TmCrB₄ in Pbam, no. 55 (NM calculation) was studied in r2SCAN meta-GGA, where its ρ<sub>calc</sub> equals 7.75 g/cm3.
Within r2SCAN meta-GGA, Pt4Cu3Ge in I4/mmm is found to have a ρ<sub>calc</sub> of 15.77 g/cm3, an energy above the convex hull of competing phases of 6 meV atom⁻¹, an E<sub>coh</sub> of 5.06 eV/atom and a DOS at E<sub>F</sub> of 0.34 per eV per atom.
orthorhombic Fe<sub>3</sub>Ir<sub>5</sub> in Cmmm was studied in r2SCAN meta-GGA, where its ρ<sub>calc</sub> equals 17.25 g/cm3, its energy above the convex hull of competing phases equals 42 meV atom⁻¹, its E<sub>coh</sub> equals 6.32 eV/atom and its DOS at E<sub>F</sub> equals 0.82 per eV per atom.
Within r2SCAN meta-GGA, orthorhombic Sr<sub>2</sub>Ir<sub>2</sub>CuSi<sub>3</sub> in Amm2 is found to have a ρ<sub>calc</sub> of 7.48 g/cm3, an energy above the convex hull of competing phases of 229 meV atom⁻¹, an E<sub>coh</sub> of 4.99 eV/atom and a DOS at E<sub>F</sub> of 0.40 per eV per atom.
Within r2SCAN meta-GGA, orthorhombic Sr<sub>2</sub>Cd<sub>6</sub>In in Cmcm is found to have a ρ<sub>calc</sub> of 6.89 g/cm3, an energy above the convex hull of competing phases of 46 meV atom⁻¹, an E<sub>coh</sub> of 1.68 eV/atom and a DOS at E<sub>F</sub> of 0.37 per eV per atom.
Within r2SCAN meta-GGA, orthorhombic RuIrO<sub>4</sub> in Cmmm is found to have a ρ<sub>calc</sub> of 9.39 g/cm3, an energy above the convex hull of competing phases of -4 meV atom⁻¹, an E<sub>coh</sub> of 5.21 eV/atom and a DOS at E<sub>F</sub> of 0.35 per eV per atom.
Within HSE06 hybrid DFT, triclinic Nd<sub>2</sub>Mo<sub>4</sub>O<sub>15</sub> in P-1 is found to have a ρ<sub>calc</sub> of 4.62 g/cm3 and an energy above the convex hull of competing phases of 12 meV atom⁻¹.
Within r2SCAN+rVV10, orthorhombic Pd<sub>2</sub>Se in Pnma is found to have a ρ<sub>calc</sub> of 9.87 g/cm3, an energy above the convex hull of competing phases of 94 meV atom⁻¹, an E<sub>coh</sub> of 4.05 eV/atom and a DOS at E<sub>F</sub> of 0.56 per eV per atom.
Within r2SCAN meta-GGA, orthorhombic PrGaO<sub>3</sub> is found to have a ρ<sub>calc</sub> of 7.34 g/cm3 and an energy above the convex hull of competing phases of -11 meV atom⁻¹. As measured, it has a density of 7.399 g/cm³ (perovskite, from unit-cell volume).
antiperovskite Sc<sub>3</sub>TlC was studied in r2SCAN meta-GGA, where its ρ<sub>calc</sub> equals 6.25 g/cm3, its energy above the convex hull of competing phases equals -134 meV atom⁻¹, its E<sub>coh</sub> equals 5.11 eV/atom and its DOS at E<sub>F</sub> equals 0.06 per eV per atom.
Within r2SCAN meta-GGA, tetragonal Fe<sub>3</sub>P in I-4 is found to have a ρ<sub>calc</sub> of 7.25 g/cm3, an energy above the convex hull of competing phases of -25 meV atom⁻¹, an E<sub>coh</sub> of 4.61 eV/atom and a DOS at E<sub>F</sub> of 0.49 per eV per atom. In experiments on Fe3P (I-4), the density is 7.11 g/cm³ (Fe3P type).
monoclinic Ba<sub>5</sub>Si<sub>8</sub>O<sub>21</sub> in C2/c was studied in r2SCAN meta-GGA, where its ρ<sub>calc</sub> equals 3.88 g/cm3, its energy above the convex hull of competing phases equals 4 meV atom⁻¹ and its E<sub>coh</sub> equals 6.34 eV/atom. As measured, Ba5Si8O21 (C2/c) has a density of 3.93 g/cm³ (Eu-doped).
Within r2SCANh, rhombohedral TlSmTe<sub>2</sub> in R-3m is found to have a ρ<sub>calc</sub> of 7.03 g/cm3 and an energy above the convex hull of competing phases of -67 meV atom⁻¹. Measurements on it find a density of 7.08 g/cm³ (α-NaFeO2 type, X-ray density).
monoclinic Mn<sub>3</sub>(SeO<sub>3</sub>)<sub>4</sub> in P2<sub>1</sub>/c was studied in r2SCAN+U, where its ρ<sub>calc</sub> equals 4.63 g/cm3 and its energy above the convex hull of competing phases equals 58 meV atom⁻¹.
Within r2SCAN+rVV10, rhombohedral InGeS in R-3m is found to have a ρ<sub>calc</sub> of 4.81 g/cm3, an energy above the convex hull of competing phases of 22 meV atom⁻¹ and an E<sub>coh</sub> of 3.72 eV/atom.
Within r2SCAN meta-GGA, tetragonal AuInTe<sub>2</sub> in I-42d is found to have a ρ<sub>calc</sub> of 7.06 g/cm3, an energy above the convex hull of competing phases of 39 meV atom⁻¹, an E<sub>coh</sub> of 2.89 eV/atom and a DOS at E<sub>F</sub> of 0.00 per eV per atom.
Within r2SCAN meta-GGA, MAX-phase Hf<sub>2</sub>AlC is found to have a ρ<sub>calc</sub> of 9.94 g/cm3, an energy above the convex hull of competing phases of 24 meV atom⁻¹, an E<sub>coh</sub> of 6.75 eV/atom and a DOS at E<sub>F</sub> of 0.27 per eV per atom. Experiment gives it a density of 9.94 g/cm³ (theoretical density from lattice parameters).
rhombohedral Bi<sub>2</sub>Sn<sub>3</sub>Te<sub>6</sub> in R-3m was studied in r2SCAN+U, where its ρ<sub>calc</sub> equals 6.79 g/cm3 and its energy above the convex hull of competing phases equals 3 meV atom⁻¹.
orthorhombic NaCuTiS<sub>3</sub> in Pnma was studied in r2SCAN+rVV10, where its ρ<sub>calc</sub> equals 3.55 g/cm3, its energy above the convex hull of competing phases equals -30 meV atom⁻¹ and its E<sub>coh</sub> equals 4.49 eV/atom.
Within r2SCANh, Hg2SnSiAs4 in I-4 is found to have a ρ<sub>calc</sub> of 6.77 g/cm3 and an energy above the convex hull of competing phases of 17 meV atom⁻¹.
PbSb2O6-type CaSb2O6 in P-31m was studied in r2SCAN+rVV10, where its ρ<sub>calc</sub> equals 5.30 g/cm3, its energy above the convex hull of competing phases equals -66 meV atom⁻¹ and its E<sub>coh</sub> equals 4.90 eV/atom.
Within r2SCAN meta-GGA, tetragonal ZrNi<sub>2</sub>Si<sub>2</sub> in I4/mmm is found to have a ρ<sub>calc</sub> of 6.48 g/cm3, an energy above the convex hull of competing phases of -43 meV atom⁻¹, an E<sub>coh</sub> of 5.71 eV/atom and a DOS at E<sub>F</sub> of 0.51 per eV per atom.
Within r2SCAN meta-GGA, AgZnGaTe3 in C2221 is found to have a ρ<sub>calc</sub> of 5.78 g/cm3, an energy above the convex hull of competing phases of 9 meV atom⁻¹ and an E<sub>coh</sub> of 2.74 eV/atom.
Within r2SCAN meta-GGA, Ti6VIr5 in Cmmm is found to have a ρ<sub>calc</sub> of 12.20 g/cm3, an energy above the convex hull of competing phases of 13 meV atom⁻¹, an E<sub>coh</sub> of 6.56 eV/atom and a DOS at E<sub>F</sub> of 0.45 per eV per atom.
tetragonal YCu<sub>4</sub>Zn<sub>2</sub> in I4/mmm was studied in r2SCAN meta-GGA, where its ρ<sub>calc</sub> equals 7.79 g/cm3, its energy above the convex hull of competing phases equals 21 meV atom⁻¹, its E<sub>coh</sub> equals 3.47 eV/atom and its DOS at E<sub>F</sub> equals 0.47 per eV per atom.
cubic TlTcO<sub>3</sub> in Pm-3m was studied in r2SCAN meta-GGA, where its ρ<sub>calc</sub> equals 9.42 g/cm3, its energy above the convex hull of competing phases equals 116 meV atom⁻¹, its E<sub>coh</sub> equals 4.65 eV/atom and its DOS at E<sub>F</sub> equals 0.38 per eV per atom.
Within r2SCAN+rVV10, tetragonal ordered Mg<sub>0.5</sub>Zn<sub>0.5</sub>GeAs<sub>2</sub> in I-4 is found to have a ρ<sub>calc</sub> of 4.75 g/cm3, an energy above the convex hull of competing phases of 19 meV atom⁻¹ and an E<sub>coh</sub> of 3.25 eV/atom.
Ca5Ge3O11 in P-1 was studied in r2SCAN meta-GGA, where its ρ<sub>calc</sub> equals 3.80 g/cm3, its energy above the convex hull of competing phases equals 10 meV atom⁻¹ and its E<sub>coh</sub> equals 5.53 eV/atom.
tetragonal CuIn<sub>3</sub>P<sub>2</sub>Te<sub>2</sub> in P-4m2 was studied in r2SCAN meta-GGA, where its ρ<sub>calc</sub> equals 5.39 g/cm3, its energy above the convex hull of competing phases equals 12 meV atom⁻¹ and its E<sub>coh</sub> equals 3.16 eV/atom.
Within r2SCAN meta-GGA, Sn3GeO8 in P3221 is found to have a ρ<sub>calc</sub> of 4.88 g/cm3, an energy above the convex hull of competing phases of 323 meV atom⁻¹ and an E<sub>coh</sub> of 4.57 eV/atom.
Within r2SCANh, orthorhombic TlTbZnTe<sub>3</sub> in Cmcm is found to have a ρ<sub>calc</sub> of 6.88 g/cm3 and an energy above the convex hull of competing phases of 26 meV atom⁻¹.
orthorhombic TaV<sub>2</sub>C in Cmcm was studied in r2SCAN meta-GGA, where its ρ<sub>calc</sub> equals 10.39 g/cm3, its E<sub>coh</sub> equals 6.67 eV/atom and its DOS at E<sub>F</sub> equals 0.36 per eV per atom.